First-principles data

r2SCAN meta-GGA predicts that monoclinic Ba₂Cu₃VS₆ [C2/c] has an electronic dielectric constant of 7.98, a lattice contribution to the permittivity ε_latt of 10.3, a refraction index of 2.83, a birefringence Δn of 0.305, an electronic zero-frequency reflectivity R(0) of 0.228 and an electronic polarizability volume of 44.0 Å³ per formula unit.
HSE06 hybrid DFT predicts that tetragonal CuGaSiSe₄ [I4̄] has an electronic dielectric constant of 6.75, a refraction index of 2.60, a birefringence Δn of 0.032, an electronic zero-frequency reflectivity R(0) of 0.197 and an electronic polarizability volume of 25.6 Å³ per formula unit.
r²SCAN and r²SCAN+rVV10 gives rucklidgeite (PbBi2Te4) [R-3m] an electronic dielectric constant of 24.6, a lattice contribution to the permittivity ε_latt of 63.3, a refraction index of 4.96, a birefringence Δn of 0.650, an electronic zero-frequency reflectivity R(0) of 0.441 and an electronic polarizability volume of 51.3 Å³ per formula unit.
r2SCAN meta-GGA predicts that triclinic LiMoS₂ [P1̄] has an electronic dielectric constant of 11.6, a lattice contribution to the permittivity ε_latt of 3.68, a refraction index of 3.40, a birefringence Δn of 1.322, an electronic zero-frequency reflectivity R(0) of 0.298 and an electronic polarizability volume of 11.5 Å³ per formula unit.
HSE06 hybrid DFT predicts that triclinic LaB₂O₄Cl [P1̄] has an electronic dielectric constant of 3.14, a refraction index of 1.77, a birefringence Δn of 0.053, an electronic zero-frequency reflectivity R(0) of 0.078 and an electronic polarizability volume of 10.8 Å³ per formula unit.
HSE06 hybrid DFT predicts that tetragonal Cu₆TaNbTe₈ [P4̄m2] has an electronic dielectric constant of 8.23, a refraction index of 2.87, a birefringence Δn of 0.000, an electronic zero-frequency reflectivity R(0) of 0.233 and an electronic polarizability volume of 69.4 Å³ per formula unit.
HSE06 hybrid DFT gives alpha-NaVO(PO₄) an electronic dielectric constant of 3.43, a refraction index of 1.85, a birefringence Δn of 0.190, an electronic zero-frequency reflectivity R(0) of 0.089 and an electronic polarizability volume of 9.40 Å³ per formula unit.
r²SCAN+U and HSE06 gives Sr7Mn4O12 [P21/c] an electronic dielectric constant of 4.19, a lattice contribution to the permittivity ε_latt of 10.4, a refraction index of 2.05, a birefringence Δn of 0.121, an electronic zero-frequency reflectivity R(0) of 0.118 and an electronic polarizability volume of 41.3 Å³ per formula unit.
HSE06 hybrid DFT predicts that LaCrTeO6 [P-31c] has an electronic dielectric constant of 3.76, a refraction index of 1.94, a birefringence Δn of 0.116, an electronic zero-frequency reflectivity R(0) of 0.102 and an electronic polarizability volume of 13.8 Å³ per formula unit.
r2SCAN meta-GGA predicts that rhombohedral KIO₃ [R3c] has an electronic dielectric constant of 3.29, a lattice contribution to the permittivity ε_latt of 5.96, a refraction index of 1.81, a birefringence Δn of 0.138, an electronic zero-frequency reflectivity R(0) of 0.084 and an electronic polarizability volume of 9.19 Å³ per formula unit. As measured, KIO3 (P1) has a refractive index of 1.8343 (at 589 nm, greatest principal value).
r²SCAN and r²SCAN+rVV10 gives WMo2Se6 [P3m1] an electronic dielectric constant of 11.9, a lattice contribution to the permittivity ε_latt of 0.23, a refraction index of 3.44, a birefringence Δn of 1.478, an electronic zero-frequency reflectivity R(0) of 0.303 and an electronic polarizability volume of 35.8 Å³ per formula unit.
HSE06 hybrid DFT gives orthorhombic BaCaTi₂O₆ [Amm2] an electronic dielectric constant of 4.45, a refraction index of 2.11, a birefringence Δn of 0.100, an electronic zero-frequency reflectivity R(0) of 0.127 and an electronic polarizability volume of 16.3 Å³ per formula unit.